Simulation summary

According to rVV10, Sr₂CdO₂I₂ (space group C2/m) has a Debye temperature from elastic wave velocities of 196.5 K.

At the DD-r²SCANH level, Mg₂SnSiN₄ (space group I4̄2m) (P = 4.5 GPa) shows a computed E_gap of 3.49 eV.

According to HSE06 hybrid DFT, Ca₂Pd₆Ga (space group C2/m) (+2% strain along the [100] axis, no transverse cell relaxation) has a computed E_gap of 0.00 eV.

According to SevenNet-0 (machine-learned potential), Ag₅Pt₅Sn₂ (space group Pmmm) has a volume per atom of 17.6 Å³/atom.